DFT results

Calculations on the cadmium zinc telluride CdZn2Te3 [P3m1] with HSE06+D3(BJ) yield a theoretical smallest direct gap of 1.611 eV. With SevenNet-l3i5 (machine-learned potential), we obtain for MgLa2O4 [I4/mmm] a formation energy of -3.16 eV/atom.